Calculated properties

Task: estimate the hybrid DFT (HSE06) result for a carbon–calcium defect pair (C_O–Ca_Hf) in monoclinic HfO2 (charge -1, spin 1/2, on the O site with 3 Hf at a mean 2.08 Å, about C1 symmetry, nucleus: Hf with 7 O at 2.04 to 2.23 Å, 3.11 Å from the atom with the most spin) (remark: the isotropic part lacks core polarization).
Answer: isotropic hyperfine coupling constant of ¹⁷⁷Hf 24.8 MHz and dipolar ¹⁷⁷Hf hyperfine coupling constant T (A∥ = a_iso + 2T) 1.72 MHz